Computed values

[GGA-PBEsol] CoPdGeSi3 in R3m: elastic stiffness constant C33 = 179.0 GPa, elastic stiffness constant C44 = 43.84 GPa, Poisson's ratio (Voigt–Reuss–Hill average) = 0.376, longitudinal sound speed in the polycrystalline material = 5.783 km/s, transverse sound velocity vt of the polycrystalline aggregate = 2.581 km/s, elastic Debye temperature θD = 355.4 K
[GAM] K5PdAgO2 in P4/mmm, #123: elastic stiffness constant C33 = 52.83 GPa, elastic stiffness constant C44 = 7.70 GPa, Poisson's ratio (Voigt–Reuss–Hill average) = 0.260, longitudinal sound speed in the polycrystalline material = 3.610 km/s, transverse sound velocity vt of the polycrystalline aggregate = 2.055 km/s, elastic Debye temperature θD = 216.1 K
[GGA-PBEsol] Lu4FeZn3 in P4/mmm, #123: elastic stiffness constant C33 = 103.0 GPa, elastic stiffness constant C44 = 54.30 GPa, Poisson's ratio (Voigt–Reuss–Hill average) = 0.298, longitudinal sound speed in the polycrystalline material = 3.600 km/s, transverse sound velocity vt of the polycrystalline aggregate = 1.932 km/s, elastic Debye temperature θD = 240.0 K
[GGA-PBEsol] YTaGa in P4/nmm, #129: elastic stiffness constant C33 = 151.8 GPa, elastic stiffness constant C44 = 51.27 GPa, Poisson's ratio (Voigt–Reuss–Hill average) = 0.310
[r²SCAN] HfOs4Zn2Ge in P4/mmm, #123: elastic stiffness constant C33 = 340.4 GPa, elastic stiffness constant C44 = 142.3 GPa, Poisson's ratio (Voigt–Reuss–Hill average) = 0.309, longitudinal sound speed in the polycrystalline material = 4.870 km/s, transverse sound velocity vt of the polycrystalline aggregate = 2.562 km/s, elastic Debye temperature θD = 349.7 K
[r²SCAN] Hf2VGe2 in P4/mbm, #127: elastic stiffness constant C33 = 251.2 GPa, elastic stiffness constant C44 = 125.0 GPa, Poisson's ratio (Voigt–Reuss–Hill average) = 0.244, longitudinal sound speed in the polycrystalline material = 5.168 km/s, transverse sound velocity vt of the polycrystalline aggregate = 3.009 km/s, elastic Debye temperature θD = 385.3 K
[GGA-PBEsol] Zr5Au3 in P4/mmm, #123: elastic stiffness constant C33 = 156.6 GPa, elastic stiffness constant C44 = 64.65 GPa, Poisson's ratio (Voigt–Reuss–Hill average) = 0.368, longitudinal sound speed in the polycrystalline material = 4.171 km/s, transverse sound velocity vt of the polycrystalline aggregate = 1.905 km/s, elastic Debye temperature θD = 234.9 K
[r²SCAN] Sc2PAs in R-3m: elastic stiffness constant C33 = 167.3 GPa, elastic stiffness constant C44 = 76.62 GPa, Poisson's ratio (Voigt–Reuss–Hill average) = 0.226, longitudinal sound speed in the polycrystalline material = 6.664 km/s, transverse sound velocity vt of the polycrystalline aggregate = 3.964 km/s, elastic Debye temperature θD = 483.7 K